Calculated properties

We ran DFT (LDA) on Ti₄MoGeSi₂ (Imm2, no. 44) (+2.4% (001) biaxial strain) and found that its average DOS within approximately ±0.2 eV of the Fermi level is 0.642 states/eV per atom.

We ran DFT-r2SCAN on CaNbVO6 (Cm) (remark: doubtful) and found that its electron band mass is 2.53 m_e.